Calculated properties

Task: estimate the DFT-PBEsol result for CuRbF6 (R-3, #148).
Answer: Voigt–Reuss–Hill shear modulus 3.64 GPa, isotropic Young's modulus in the Voigt–Reuss–Hill (VRH) scheme 10.19 GPa, elastic stiffness coefficient c11 26.31 GPa, elastic stiffness coefficient c12 13.31 GPa and elastic stiffness coefficient c13 8.15 GPa

Q: What does DFT-PBEsol give for ZrK2F6 (P-62m, #189) (in the unit cell of K2UF6)?
A: The Voigt–Reuss–Hill shear modulus is 17.03 GPa, the isotropic Young's modulus in the Voigt–Reuss–Hill (VRH) scheme is 43.07 GPa, the elastic stiffness coefficient c11 is 59.70 GPa, the elastic stiffness coefficient c12 is 26.72 GPa and the elastic stiffness coefficient c13 is 4.62 GPa.

Q: What does DFT-PBEsol give for AlInNa2S4 (I-4, #82) (in the unit cell of Na2InAlSe4)?
A: The Voigt–Reuss–Hill shear modulus is 13.04 GPa, the isotropic Young's modulus in the Voigt–Reuss–Hill (VRH) scheme is 31.33 GPa, the elastic stiffness coefficient c11 is 42.36 GPa, the elastic stiffness coefficient c12 is 3.64 GPa and the elastic stiffness coefficient c13 is 12.97 GPa.

Task: estimate the SevenNet-l3i5 (machine-learned potential) result for PtSnO4 (P2/m, #10) (remark: doubtful).
Answer: Voigt–Reuss–Hill shear modulus 83.83 GPa, isotropic Young's modulus in the Voigt–Reuss–Hill (VRH) scheme 220.6 GPa, isotropic Poisson ratio (VRH) 0.315, polycrystalline P-wave velocity 5.981 km s⁻¹, S-wave velocity of the polycrystalline material 3.106 km s⁻¹ and θD from the mean sound velocity 451.6 K